Computed values

tetragonal BaTiO3 (P4mm), Li on Ti's site by r2SCAN (remark: the perfect host is probably unstable at 0 K; this charge state isn't settled) -> on-site magnetic moment of Li in the 0 charge state, integrated over the PAW sphere 0.00 Bohr magnetons